Computed values

LuNiGe (Pnma) was studied in r2SCAN meta-GGA, where its magnetization M equals 0.00 μB per atom.
Within r2SCAN+rVV10, trigonal Mg<sub>10</sub>C<sub>9</sub>N<sub>18</sub>BrCl (No. 156) is found to have a magnetization M of 0.00 μB per atom.
Within r2SCAN meta-GGA, Ba5In3HfTa3O18 (P-1) is found to have a magnetization M of 0.00 μB per atom.
Within r2SCAN meta-GGA, orthorhombic InCuPdNi (No. 47) is found to have a magnetization M of 0.00 μB per atom.
Within r2SCAN+rVV10, orthorhombic IrAsSe (No. 31) is found to have a magnetization M of 0.00 μB per atom.
trigonal HgPd<sub>8</sub>K<sub>3</sub> (No. 156) was studied in r2SCAN meta-GGA, where its magnetization M equals 0.00 μB per atom.
Within r2SCAN meta-GGA, orthorhombic SmSrNaO<sub>3</sub> (No. 44) (remark: 4f moments left out) is found to have a magnetization M of 0.00 μB per atom.
Within r2SCAN meta-GGA, η2-AlCu is found to have a magnetization M of 0.00 μB per atom.
orthorhombic CsSb (No. 63) was studied in HSE06+D3, where its magnetization M equals 0.00 μB per atom.
Within r2SCAN+rVV10, hexagonal Al<sub>3</sub>Ag (No. 194) is found to have a magnetization M of 0.00 μB per atom.
Within r2SCAN meta-GGA, Sr2CaTi3Si3 (P63/mcm) is found to have a magnetization M of 0.00 μB per atom.
monoclinic Y<sub>2</sub>Ca<sub>5</sub>O<sub>8</sub> (No. 12) was studied in r2SCAN meta-GGA, where its magnetization M equals 0.00 μB per atom.
Within r2SCAN meta-GGA, monoclinic Sr<sub>11</sub>TlTe<sub>12</sub>O<sub>48</sub> (No. 3) is found to have a magnetization M of 0.00 μB per atom.
Within r2SCAN meta-GGA, orthorhombic Zn<sub>2</sub>Ni<sub>13</sub>V<sub>3</sub> (No. 65) (remark: the magnetic order is undecided) is found to have a magnetization M of 0.00 μB per atom.
Within r2SCAN meta-GGA, K4Nb6O13 (I4/mmm) is found to have a magnetization M of 0.00 μB per atom.
Within r2SCAN+rVV10, cubic Laves phase Ru<sub>2</sub>La (remark: the magnetic order is undecided) is found to have a magnetization M of 0.10 μB per atom.
orthorhombic Ni<sub>2</sub>CoB (No. 62) was studied in r2SCAN meta-GGA, where its magnetization M equals 0.48 μB per atom.
monoclinic YTbLi<sub>2</sub>Te<sub>4</sub> (No. 10) was studied in r2SCAN+rVV10 (remark: 4f moments left out), where its magnetization M equals 0.00 μB per atom.
CaPdF4 (I4/mcm) was studied in r2SCAN meta-GGA, where its magnetization M equals 0.00 μB per atom.
HgZn2O3 (Fdd2) was studied in HSE06 hybrid DFT, where its magnetization M equals 0.00 μB per atom.
triclinic NaGe<sub>28</sub>MoTe<sub>6</sub>Se<sub>24</sub> (No. 1) was studied in r2SCAN meta-GGA (remark: the magnetic order is undecided), where its magnetization M equals 0.05 μB per atom.
monoclinic WO<sub>2</sub>Cl<sub>2</sub> (No. 9) was studied in r2SCAN+D4, where its magnetization M equals 0.00 μB per atom.
hexagonal TaHf<sub>2</sub>RbN<sub>4</sub> (No. 187) was studied in r2SCAN+rVV10, where its magnetization M equals 0.00 μB per atom.
Within r2SCAN meta-GGA, monoclinic Ta<sub>3</sub>Ti<sub>3</sub>C<sub>5</sub> (No. 8) is found to have a magnetization M of 0.00 μB per atom.
tetragonal Ti<sub>2</sub>NH (No. 141) was studied in r2SCAN meta-GGA, where its magnetization M equals 0.00 μB per atom.
LaAg2In (Fm-3m) was studied in DFT (PBEsol), where its magnetization M equals 0.00 μB per atom.
Within r2SCAN meta-GGA, orthorhombic GaNiCe (No. 62) (remark: the magnetic order is undecided) is found to have a magnetization M of 0.00 μB per atom.
Within r2SCAN+rVV10, cubic Lu<sub>4</sub>C<sub>3</sub> (No. 220) is found to have a magnetization M of 0.00 μB per atom.
orthorhombic Hg<sub>3</sub>CdIn<sub>2</sub>O<sub>10</sub>B<sub>2</sub> (No. 55) was studied in r2SCAN meta-GGA, where its magnetization M equals 0.00 μB per atom.
orthorhombic Rh<sub>3</sub>Ni<sub>3</sub>Ge<sub>2</sub>As<sub>2</sub> (No. 38) was studied in r2SCAN meta-GGA, where its magnetization M equals 0.00 μB per atom.
Within r2SCAN+U, monoclinic MnNi<sub>31</sub>O<sub>32</sub> (No. 10) is found to have a magnetization M of 0.05 μB per atom.
Within r2SCAN meta-GGA, tetragonal Bi<sub>2</sub>Ga<sub>2</sub>Rh<sub>4</sub>Na (No. 123) is found to have a magnetization M of 0.00 μB per atom.